* SrV3NSe4 [P2/m]: r2SCAN volume per atom 20.9 Å3/atom
* IrMgAs2Se6 [C2/m]: r2SCAN+rVV10 mass density 5.90 g cm⁻³, energy above the convex hull of competing phases 143 meV per atom, atomisation energy per atom 3.56 eV per atom
* Pt2SeO5 [P3m1]: r2SCAN+rVV10 volume per atom 13.8 Å3/atom
* MgCs2Ge4 [Cmcm]: r2SCAN formation energy from the elements -0.23 eV per atom
* VPbCsSe4 [P2_13], nonmagnetic calculation: r2SCAN+rVV10 calculated bandgap 1.48 eV
* Zn3O2Te [Cc]: r2SCAN+rVV10 mass density 6.23 g cm⁻³, energy above the convex hull of competing phases 203 meV per atom, atomisation energy per atom 3.29 eV per atom
* BiCrVTi5 [Pmm2]: r2SCAN (remark: with spin-orbit coupling) energy above the convex hull of competing phases 121 meV per atom
* AlSi2C2N [Cmc2_1]: r2SCAN compression modulus 221 GPa
* TiCo2Pt [P4/mmm]: r2SCAN highest magnetic moment on any atom 1.44 Bohr magnetons, spontaneous magnetization 0.42 T, unsigned degree of spin polarisation at E_F 90 %
* CrGaFe2O6 [Cm]: r2SCAN total magnetic moment per atom 0.30 μB/atom
* Co2NbAs3 [Pmn2_1]: r2SCAN+rVV10 (remark: the magnetic order is undecided) total magnetic moment per atom 0.09 μB/atom
* IrSnS4 [C2/m]: r2SCAN+rVV10 calculated bandgap 0.97 eV